Within HSE06 ΔSCF on r2SCAN geometries, the complex formed by an yttrium-on-hafnium substitution and a carbon-on-oxygen substitution in ordered Hf0.5Zr0.5O2 (No. 7) (polar orthorhombic phase, Hf and Zr in alternate (001) planes, charge +1, on the O site with 2 Zr at 2.04 to 2.16 Å and 1 Hf at 2.13 Å, atom: C with 2 O at 1.51 Å and 2 Zr at 2.12 to 2.24 Å, part of the defect) (remark: such values missed their lab check) is found to have a C 1s core-level binding energy shift relative to substitutional C on the O site in charge state -2 of 5.30 eV. SiH2Cl(a) → SiH2(a) + Cl(a) on Ti5Si3(0001)-Si/Ti was studied in harmonic transition-state theory on RPBE//rev-vdW-DF2 (remark: the program warned about an electronic state; the barrier may be too low, as DFT didn't follow the whole path), where its log10 kf(200 °C) in s⁻¹ equals 7.1, its log10 kf(300 °C) in s⁻¹ equals 8.1, its log10 kf(400 °C) in s⁻¹ equals 8.8 and its log₁₀(k_−1/s⁻¹), reverse step, per site with θ = 1 for each reacting adsorbate, T = 300 °C equals 1.0.